[ωB97X-D3(BJ)] gaseous CFI3, name: fluorotriiodomethane: C-F internuclear distance = 1.353 angstrom, distance between the central C atom and a coordinating I atom = 2.124 angstrom, smallest ∠(F–C–I) = 108 deg, maximum F–C–I valence angle = 109 deg, smallest I–C–I bond angle = 110 deg, largest iodine–carbon–iodine bond angle = 111 deg
[ωB97X-D3(BJ)] gas-phase reaction MoOF4 + Si(OCH3)(OSiH3)3 → MoO(OSi(OSiH3)3)F3 + CH3F, second reactant: a molecular model of a methoxy group; surface modeled: silica: interatomic distance R(C-F) of the newly created bond in the second product = 1.39 angstrom, MBO of the newly formed C–F bond in product 2 = 0.86, C Hirshfeld charge (product 2) = -0.01 e
[ωB97X-D3(BJ)] prereaction complex for HF(g) + Si(OCH₃)(OSiH₃)₃(g) → Si(OH)(OSiH₃)₃(g) + CH₃F(g), singlet; second reactant: a molecular model of a methoxy group; surface modeled: silica: C–F distance (bond formed in the reaction) = 3.60 angstrom, carbon-fluorine bond order from Mayer analysis for the bond that the reaction forms = 0.00
[ωB97X-D3(BJ)] gaseous CF3I⁻, doublet, anion of: trifluoroiodomethane: distance between the central C atom and a coordinating F atom = 1.357 angstrom, C-I internuclear distance = 2.810 angstrom, F–C–F angle = 106 deg, smallest ∠(F–C–I) = 112 deg, maximum F–C–I valence angle = 113 deg